According to DFT (LDA), Ti2CuAl2 (I4mm) has a density of states within about 0.2 eV of the Fermi level of 0.680 states/eV per atom. According to HSE12s+SOC, dihafnium sulfide (Hf2S) (P63/mmc) (-1.6% uniaxial deformation along [1-100]) (remark: doubtful) has a density of states within about 0.2 eV of the Fermi level of 0.383 states/eV per atom. At the DFT-PBEsol level, CaCePd2As2 (P-3m1) (remark: doubtful: the average over energy may be far from the value at the Fermi level itself, and can even change the other way) shows a density of states within about 0.2 eV of the Fermi level of 2.204 states/eV per atom. According to DFT-PBEsol, NiPd2Fe (P4/mmm) (+1% (001) biaxial strain) has a density of states within about 0.2 eV of the Fermi level of 0.848 states/eV per atom, a mean Fermi velocity of 2.786 10⁵ m/s, a spin polarisation near the Fermi level of -65.79 %, a largest spin moment on one atom of 3.152 μB, a magnetocrystalline anisotropy (positive for an easy axis) of -0.051 meV/atom and a magnetocrystalline anisotropy per volume (positive for an easy axis) of -0.629 MJ/m³. According to AM05, Pd5PbAs (P4/mmm) has a density of states within about 0.2 eV of the Fermi level of 0.454 states/eV per atom. According to DFT (LDA), NbSnPtS6 (P3m1) has a density of states within about 0.2 eV of the Fermi level of 0.270 states/eV per atom. At the MS-B86bl level, Sc6HfGeN (F-43m) shows a density of states within about 0.2 eV of the Fermi level of 1.095 states/eV per atom. According to DFT (r2SCAN), Mo3Co4Sn2 (P-3m1) (+2.25% shear strain between [1-100] and [0001]) has a density of states within about 0.2 eV of the Fermi level of 0.569 states/eV per atom, a spin polarisation near the Fermi level of 26.62 %, a largest spin moment on one atom of 1.672 μB, an energy relative to the unstrained cell of 1.617 meV/atom and a shear stress of 1.609 GPa. According to hybrid DFT (HSE06), WAu3 (Pmmn) (+0.75% uniaxial deformation along [010]) has a density of states within about 0.2 eV of the Fermi level of 0.799 states/eV per atom, an energy relative to the unstrained cell of 0.284 meV/atom and a uniaxial stress, positive in tension of 0.762 GPa. According to DFT (r2SCAN), La3Sn4Ge2 (C2/m) has a density of states within about 0.2 eV of the Fermi level of 0.498 states/eV per atom, a shear modulus (Hill average) of 26.99 GPa, a Young's modulus (Hill average) of 70.24 GPa, a Poisson's ratio (Hill average) of 0.301, a longitudinal speed of sound in a polycrystal of 3.725 km/s and a transverse speed of sound in a polycrystal of 1.987 km/s. At the DFT (LDA) level, Zr3SSe3Te2 (P3m1) (-2.4% (0001) biaxial strain) shows a density of states within about 0.2 eV of the Fermi level of 0.269 states/eV per atom. At the MVS level, MgMnSi (P4/nmm) (uniaxial ε_[001] = +2.4%, ε_⊥ = 0) shows a density of states within about 0.2 eV of the Fermi level of 0.556 states/eV per atom, a spin polarisation near the Fermi level of 0.11 % and a largest spin moment on one atom of 2.898 μB.